r²SCAN run on Ba4PdZn (space group C2/c) finished: ΔHf = -0.2 eV/atom